DFT results

Formula  Space group  Case  Method  Remark  Machine-learned force field (MLFF) energy of side-by-side NH3 dissociation products at MLFF-optimized geometries [eV]
CoSc5S4  I4/m  (001) surface  PET-MAD, on structures that it relaxed and DFT didn't  on (001), next to Co and Sc  -2.33
ZnBa4O(310) surface  Cmcm, orthorhombic  -  PET-MAD, on structures that it relaxed and DFT didn't  on (310), N next to Ba, H to Ba and Zn  -1.70
Zr2TbTe4(101) surface  C2/m, monoclinic  -  PET-MAD, on structures that it relaxed and DFT didn't  on (101), next to Zr  0.51
CuSrGe(10-12) surface  P6_3/mmc, hexagonal  -  PET-MAD, on structures that it relaxed and DFT didn't  on (10−12), nearest to Cu and Ge  -1.07
CuBaGeN(001) surface  P4/nmm, tetragonal  -  PET-MAD, on structures that it relaxed and DFT didn't  on (001), nearest to Ba and N  -0.38
Zr4N5H(130) surface  I4, tetragonal  -  PET-MAD, on structures that it relaxed and DFT didn't  on (130), N next to Zr, H to N  -1.22